Formula	Symmetry	System	Functional	Remark	Equilibrium activation energy of diffusion by Sc vacancies, from its most stable site (Sc-rich) [eV]	Equilibrium activation energy of diffusion by Al vacancies, from its most stable site (Sc-rich) [eV]	Equilibrium activation energy of diffusion by Sc vacancies, from its most stable site (Al-rich) [eV]	Equilibrium activation energy of diffusion by Al vacancies, from its most stable site (Al-rich) [eV]
ScAl	Pm-3m	solute Li atoms, element-rich limits at μi = μi(pure element) or where a vacancy formation energy reaches zero, other compounds neglected	r²SCAN	this method missed its lab check; this route is in doubt	4.01	3.43	1.99	5.35